Computed values

Crystal; Symmetry; Case; Functional; Remark; Result
Mo on Zr's site in amorphous Zr41Si11N48; -; mean over sites; PBEsol on r²SCAN geometries; "not checked against measurements; a learned potential made the glass"; substitution energy with bulk Mo and bulk Zr as reference states 2.75 eV
splitting of adsorbed IrF into iridium and fluorine adatoms on the (211) face of iridium already covered with 11.0 oxygen atoms per square nanometer; -; in-plane cell area 1.09 nm²; harmonic transition-state theory on RPBE//rev-vdW-DF2; "the layer rearranges into a higher form than its reference, and a lower one may exist; the barrier may be too high, as the path starts above the reactants' lowest state; the search may have missed a lower arrangement of the layer"; "log10 of the rate constant of the forward reaction in s⁻¹ at 200 °C 5.3; log10 of the rate constant of the forward reaction in s⁻¹ at 300 °C 6.5; log10 of the rate constant of the forward reaction in s⁻¹ at 400 °C 7.3"
the reaction Mo(OH)* → Mo* + OH* on Si-terminated Mo5Si3(110); -; -; RPBE//rev-vdW-DF2; an earlier saddle may be higher; barrier height from the adsorbed reactant to the transition state 1.19 eV
low-density non-crystalline InGaZnO4 (mass density 5.24 g/cm³); -; "Zn atom (bonded to 4 O; 2.97 Å from the defect) at an O vacancy holding two H (charge +2; as one H on metal and a hydroxyl; the missing O was bonded to 2 In and 1 Ga; nearest metals Ga at 1.8 Å, In at 2.3 Å, In at 2.4 Å, Ga at 3.2 Å and In at 3.4 Å)"; HSE06 on r²SCAN geometries; "such values missed their lab check; a learned potential made the glass"; ⁶⁷Zn quadrupolar coupling constant C_Q 20.0 MHz
reaction 7 CuAl2(s) + Al(C2H5)3(g) → 2 Al4C3(s) + 7 CuAl(s) + 15/2 H2(g); -; -; optB88-vdW//rev-vdW-DF2; this method missed its lab check, putting depositions too far uphill; "reaction energy (electronic) -1.54 eV; ΔG_rxn (200 °C, each gas at 1 bar) -5.85 eV; ΔG_rxn (300 °C, each gas at 1 bar) -6.41 eV; ΔG_rxn (400 °C, each gas at 1 bar) -7.00 eV"
gaseous AlCl(NMe3); -; name: chloro(trimethylamine)aluminium; ωB97M-V//ωB97X-D3(BJ); not checked against measurements; "vertical ionization energy 7.43 eV; adiabatic ionization potential 6.96 eV"
quartz (silicon(IV) oxide); P3221, trigonal; C substituting for Si neighboring Sn substituting for Si (CSi–SnSi), charge +1, spin 1/2, about C1 symmetry, nucleus: Si with 4 O at 1.61 to 1.62 Å, 3.44 Å from the atom with the most spin; r²SCAN on HSE06 geometries; -; N↑ − N↓ in the atom's Voronoi cell 0.000 electrons
aqueous cleavage of the Si-Si bond of Si(SiH3)(PH2)(OH)-SiH3 (a cluster model of silicon with phosphorus) by HF; -; 3 additional explicit water molecules, 1 M etchant, associative pathway, not the lowest path found; PBE0-D3(BJ)/SMD//B3LYP-D4; this method missed its lab check; activation free energy at 25 °C (largest rise from the reactants or any earlier minimum) 97.8 kJ/mol
V_O near the a-SiO2/a-InGaZnO4 interface, model 2; -; at a depth of 6.6 Å in amorphous InGaZnO4 from interface 1, with 3 Ga and 1 In nearest neighbors, E_F = E_VBM of a-InGaZnO4, relative to molecular O2; HISS; "one site in one model; a nearby site is lower; a lower state of another sort isn't counted; a lower structure may be missing; not checked against measurements"; defect formation energy E_f for q = +2 -0.50 eV
amorphous oxide with a metal composition of In:Ga:Zn = 3:1:2; -; "O atom (bonded to 1 In, 1 Ga and 2 Zn; 3.24 Å from the defect) at interstitial H (charge -1; as H on metal; nearest metals In at 1.8 Å, Zn at 1.8 Å, In at 2.8 Å, Zn at 2.8 Å and Zn at 3.0 Å)"; r2SCAN; "not checked against measurements; a learned potential made the glass; usually not the lowest form at this charge; includes a lasting rearrangement of the glass; without the cell's charged background, about 0.2 eV higher per unit of positive charge; with the core hole its sign may differ"; "initial-state O 1s core-level binding energy shift relative to the O average in the defect-free film 0.62 eV; initial-state oxygen 1s core-electron binding energy minus that of the same atom without the defect 0.30 eV"
polar orthorhombic (Pca21) ZrO2 with B on 6.25% of the cation sites and compensating vacancies on 1.56% of the O sites; -; stress-free, one quasi-random Zr30B2O63 cell, uniform polarization reversal through the tetragonal structure; HSE06 on r²SCAN+rVV10 geometries; "the band's highest image may be no saddle; the tetragonal structure is distorted"; calculated VBM–CBM gap (at the transition state) 5.56 eV
Si vacancy with added H near the interface of SiO2 on Si(001) (model 3); -; in the silicon, 3.4 Å away from interface 1; r2SCAN; "one site in one model; includes a wider rearrangement of the stack; the same calculation in HSE06 missed its lab check"; E_t − E_v (0/-1), Si 0.23 eV
gaseous TaS⁻; -; triplet, anion of: tantalum monosulfide; B2GP-PLYP-D3(BJ)//ωB97X-D3(BJ); the singlet is spin-contaminated, so the true gap is probably about twice this; ΔE_elec(singlet − triplet) 0.30 eV
a 4-atom Ir cluster on bare α-Al2O3(0001); -; lowest form found, unreacted with the surface; rev-vdW-DF2; "the same calculation in r2SCAN+rVV10 missed its lab check; the flat form isn't level"; "E_b/n relative to isolated adatoms (positive = attractive) 2.50 eV; detachment energy of one atom to an isolated adatom 3.64 eV; formation energy per atom relative to the bulk metal 2.86 eV; binding energy per atom relative to free atoms (positive = bound) 4.84 eV; binding energy relative to separate adsorbed clusters of 2 and 2 atoms (positive if bound) 3.48 eV"
scandium trialuminide; Pm-3m, cubic; Ge_Sc at the (111) SISF, rigid-body shift (1/3)[-1-12]; RPBE on r²SCAN geometries; not checked against measurements; ΔE_seg (site adjacent to the fault plane, nearest position, negative = segregation favored) -0.347 eV
gaseous Zr(NMe2)⁺; -; triplet, rearranged, cation of: (dimethylamido)zirconium; ωB97X-D3(BJ); -; "Hirshfeld charge of the zirconium atom 0.88 e; Hirshfeld atomic spin population of zirconium 1.92"
gas-phase DEA channel SnH2(C2H4) + e⁻ → SnH2⁻ + C2H4; -; -; B2GP-PLYP-D3(BJ)//ωB97X-D3(BJ); not checked against measurements; thermochemical onset at 0 K -0.54 eV
hydroxylated (-111) surface of monoclinic HfO2 with 2.3 terminal and 2.3 bridging OH groups per nm²; -; "surface O atom (bonded to H and Hf, and to Zn of the adsorbate; accepting an H bond from O; level with the adsorbate-free surface's top heavy atom) beside intact adsorbed ZnEt2, adsorbate coverage of 0.76 per nm²"; HSE06 ΔSCF on r²SCAN+rVV10 geometries; its lab check passed, but had no case like this; "O 1s core ionization energy (relative to the vacuum level of the surface with no adsorbate, calibrated using one experimental peak) 536.57 eV; O 1s relative binding energy (substrate line set to zero) 1.37 eV"
an isolated pair of neutral Ti and Cu atoms; -; lowest electronic state found, relative to the separate atoms; scalar-relativistic ωB97M-V; not checked against measurements; "two-body interaction energy at 1.8 Å separation 1.236 eV; two-body interaction energy at 2 Å separation -0.323 eV"
MoOCl2 adsorbed on tetragonal MoSi2(110) with mixed Mo/Si termination; -; -; detailed balance with unit sticking on RPBE//rev-vdW-DF2; the same calculation in rev-vdW-DF2 missed its lab check on binding energies; "log10 of the thermal desorption rate constant k_des in s⁻¹ at 200 °C -8.6; log10 of the thermal desorption rate constant k_des in s⁻¹ at 300 °C -3.8; log10 of the thermal desorption rate constant k_des in s⁻¹ at 400 °C -0.4"
the gas-phase dissociative electron attachment e⁻ + Nb(NtBu)H → Nb(NtBu)⁻ + H; -; -; r²SCAN-D4//ωB97X-D3(BJ); not checked against measurements; thermochemical onset at 0 K 2.07 eV
N vacancy near the SiO2/GaN interface, polar faces of GaN; -; 3.9 Å into the GaN from interface 1 (Ga-face (0001) GaN against SiO2), site bonded to 4 Ga; HSE06; one site in one model; "spin-only total magnetic moment of the supercell, charge state -1 0.00 μB; shortest Ga–Ga internuclear distance across the vacancy with defect charge q = -1 2.66 angstrom"
SrAg5; P6/mmm; -; RPBE; not checked against measurements; "total Fermi surface area, summed over both spins 24.4 Å⁻²; average Fermi velocity 9.88 ×10⁵ m/s; Fermi-level DOS per atom 0.378 states/(eV atom)"
gaseous MoCp2Me; -; name: bis(cyclopentadienyl)(methyl)molybdenum; ωB97M-V//ωB97X-D3(BJ); "not checked against measurements; a ground state's spin is unsure"; adiabatic ionization potential 5.86 eV